{"formula": "monoclinic In3N2As", "sg": "Cm", "case": "neutral vacant indium site (site 6 of 6), calculated in a cell of 36 atoms", "xc": "hybrid DFT (HSE06)", "density of electronic states g(E) within roughly 0.4 eV on either side of the Fermi level [states/eV per atom]": 0.089}
{"formula": "monoclinic CoNi2Sn4(001) slab", "sg": "C2/m", "case": "10.0 Å thick film", "xc": "SevenNet-0 (machine-learned potential)", "specific surface energy [J m-2]": 0.63}
{"formula": "Ruddlesden-Popper Sr2TiO4", "sg": "I4/mmm", "case": "(100) surface, 3.9 Å film", "xc": "r²SCAN+SOC", "electron affinity [eV]": 0.92}
{"formula": "rhombohedral In7P3As4", "sg": "R3m", "case": "neutral vacant indium site (site 4 of 7), calculated in a cell of 42 atoms", "xc": "MS-PBEl", "remark": "doubtful", "net spin magnetization integrated over the cell [μ_B]": 0.969}